1. Sc3Te4 (#12): r2SCAN+rVV10 atomic volume 28.5 Å3/atom
2. Nb2.25Mo0.75B2 (#127), configurationally random alloy: r2SCAN atomic volume 12.3 Å3/atom